## tetragonal PtRh2Mn [P4/mmm]
r²SCAN results
worst-axis resistivity scaling figure of merit ρ0 × λ: 10.1 ×10⁻¹⁶ Ω m²